Simulation summary

At the HSE06 with charged-cell correction level, WS<sub>2</sub> (dopant: Nb, doping density: 10^20.4/cm³, growth: 950 °C at anion share 0.85) shows an E<sub>A</sub> − E<sub>V</sub> of 0.177 eV.
According to our DFT code (r2SCAN), Cu<sub>2</sub>O doped with sodium (10^18 cm⁻³) and silver (10^20.5 cm⁻³) and annealed at 600 °C following growth at 875 °C in 10^0 bar of hydrogen with anion share 1 (remark: hydrogen from H2 or its compound with the anion, whichever gives it the lower chemical potential) has an E<sub>A</sub> − E<sub>V</sub> of 0.145 eV, a log10(compensating charge concentration [cm^-3]) of 16.08 and a supersaturation of the dopant of 0.0430 eV.
At the DFT code (r2SCAN) level, sodium-doped Cu<sub>2</sub>O with a dopant concentration of 10^19.6 cm⁻³, annealed at 550 °C after growth at 1100 °C, an anion share of 1 and a hydrogen partial pressure of 10^−0.5 bar (remark: hydrogen from H2 or its compound with the anion, whichever gives it the lower chemical potential) shows an E<sub>A</sub> − E<sub>V</sub> of 0.145 eV.
At the HSE06 with charged-cell correction level, aluminum-doped 4H-SiC with a doping concentration of 10^18.8 cm⁻³, grown at 1700 °C, an anion share of 1 and a hydrogen pressure of 10^−1 bar (remark: hydrogen from H2 or its compound with the anion, whichever gives it the lower chemical potential) shows an E<sub>A</sub> − E<sub>V</sub> of 0.213 eV.
At the VASP (PBEsol) level, CuGaS<sub>2</sub> grown at 900 °C (anion share 1, Cu share 1) with Zn at a doping level of 10^18 cm⁻³ shows an E<sub>A</sub> − E<sub>V</sub> of 0.0851 eV and a supersaturation of the dopant of -0.786 eV.
At the VASP (PBEsol) level, SnO2, doped with 10^16.3 cm⁻³ Ga and 10^16 cm⁻³ Bi, grown at 600 °C with anion share 1 and 10^0 bar of hydrogen (remark: hydrogen from H2 or its compound with the anion, whichever gives it the lower chemical potential) shows an E<sub>A</sub> − E<sub>V</sub> of 0.147 eV.
According to VASP (PBEsol), CuAlS<sub>2</sub> grown at 650 °C (anion share 1, Cu share 1) with Be at a doping level of 10^18.8 cm⁻³ has an E<sub>A</sub> − E<sub>V</sub> of 0.215 eV, a log10(compensating charge concentration [cm^-3]) of 15.82 and a supersaturation of the dopant of -0.334 eV.
At the VASP (PBEsol) level, AlN, doped with 10^16 cm⁻³ Mg, grown at 900 °C with anion share 1 and 10^0 bar of hydrogen, annealed at 850 °C (remark: hydrogen from H2 or its compound with the anion, whichever gives it the lower chemical potential) shows an E<sub>A</sub> − E<sub>V</sub> of 0.253 eV.
According to VASP (PBEsol with hybrid band edges), gallium-doped GeO<sub>2</sub> with a dopant concentration of 10^15 cm⁻³, annealed at 1000 °C after growth at 1000 °C, an anion share of 1 and a hydrogen partial pressure of 10^0 bar (remark: hydrogen from H2 or its compound with the anion, whichever gives it the lower chemical potential) has an E<sub>A</sub> − E<sub>V</sub> of 0.178 eV.
At the HSE (33% exact exchange) level, cubic GaN, doped with 10^15.6 cm⁻³ Mg, grown at 1000 °C with anion share 1 and 10^−1 bar of hydrogen, annealed at 800 °C (remark: hydrogen from H2 or its compound with the anion, whichever gives it the lower chemical potential) shows an E<sub>A</sub> − E<sub>V</sub> of 0.351 eV.
According to VASP (PBEsol with hybrid band edges), MoSe<sub>2</sub> grown at 875 °C with anion share 0.75, incorporating 10% WSe<sub>2</sub> and 10^19.2 niobium atoms per cm³ has an E<sub>A</sub> − E<sub>V</sub> of 0.146 eV, a log10 of the solid solubility limit in atoms/cm³ of 20.55 and a supersaturation of the dopant of -0.713 eV.
At the VASP (PBEsol with hybrid band edges) level, GaN, doped with 10^15.7 cm⁻³ Be and 10^19 cm⁻³ In, grown at 700 °C with anion share 1 and 10^0 bar of hydrogen, annealed at 600 °C (remark: hydrogen from H2 or its compound with the anion, whichever gives it the lower chemical potential) shows an E<sub>A</sub> − E<sub>V</sub> of 0.406 eV.
At the HSE (25% exact exchange in Si, 33% in Ge) level, Si:Ga ([Ga] = 10^19.7 cm⁻³) grown at 1200 °C shows an E<sub>A</sub> − E<sub>V</sub> of 0.0513 eV.
According to HSE06 with charged-cell correction, 4H-SiC, doped with 10^20 cm⁻³ Al, grown at 2200 °C with anion share 1 has an E<sub>A</sub> − E<sub>V</sub> of 0.213 eV.
According to HSE (33% exact exchange) with charged-cell correction, SnS (dopant: Tl, doping density: 10^18.8/cm³, growth: 350 °C at anion share 1) has an E<sub>A</sub> − E<sub>V</sub> of 0.00138 eV.
At the HSE (33% exact exchange) defect calculations level, InP, doped with 10^17.05 cm⁻³ Mg, grown at 800 °C with anion share 0.7 and 10^−4 bar of hydrogen, annealed at 600 °C shows an E<sub>A</sub> − E<sub>V</sub> of 0.0331 eV.